[AM05] Zn2Ni6Ge, (10-10)-oriented slab, ~12 Å thick, indexed on the ordered crystal's axes, outermost Ni replaced by Pd: computed band gap = 0.0 eV
[MACE-MPA-0 (machine-learned potential)] W8Ta2Ti(001) (C2/m), film 13.7 angstroms in thickness: surface energy = 3.5 J/m2
[PET-OMat-S+D3(BJ) (machine-learned potential)] CuCs5As2 (R-3m): bulk modulus = 16 GPa
[r2SCAN+SOC] Ir2Y5(001) (C2/c), film 10.6 angstroms in thickness: computed band gap = 0.0 eV